Computed values

Within r²SCAN, Li5Sc4NbRh4HgSn5 (I-4, tetragonal) is found to have a magnetic moment per atom of 0.0 Bohr magnetons per atom.